Formula; Space group; System; Theory; Remark; ¹⁸¹Ta principal hyperfine constant of smallest magnitude [MHz]; Intermediate-magnitude principal value of the ¹⁸¹Ta hyperfine coupling tensor [MHz]; ¹⁸¹Ta hyperfine tensor principal value of largest magnitude [MHz]
monoclinic ZrO2; P21/c; Ca on Zr's site next to Ta on Zr's site, charge 0, spin 1/2, about C1 symmetry, nucleus: Ta with 7 O at 1.85 to 2.27 Å, part of the defect, 4.4 Å from the atom with the most spin; HSE06; "transition-metal guests' couplings missed their lab check; this charge is never the stable one; the PAW potential made test molecules' isotropic parts too large; the isotropic part lacks core polarization; in a test radical the isotropic part was over 25% off the all-electron value"; 0.07; 0.12; -0.17
monoclinic HfO2; P21/c; Ta on Hf's site next to interstitial N, charge -3, spin 1/2, about C1 symmetry, nucleus: Ta with 6 O at 1.98 to 2.33 Å and 1 N at 2.10 Å, part of the defect and with the most spin; HSE06; "transition-metal guests' couplings missed their lab check; much of the isotropic part may be the PAW potential's error; the PAW potential made test molecules' isotropic parts too large; the orbital term is left out, and may be large; the isotropic part lacks core polarization; in a test radical the isotropic part was over 25% off the all-electron value"; -222; -339; -429